DFT results

Within HSE06 on r²SCAN geometries, an O atom (bonded to 1 In, 1 Ga and 2 Zn at 1.88 to 2.29 Å) in amorphous InGaZnO4 generated with a cooling rate of 3 K/ps (pristine structure from quench run 3) (remark: such values missed their lab check; a learned potential made the glass) is found to have a ¹⁷O C_Q of 3.81 MHz.